Simulation summary

[PBEsol] InAlPAs (space group P3m1, #156): enthalpy of formation = -0.34 eV per atom
[PBE] SnRuN2 (space group R3m) (remark: doubtful: it includes the strain energy of another functional's geometry): enthalpy of formation = 0.47 eV per atom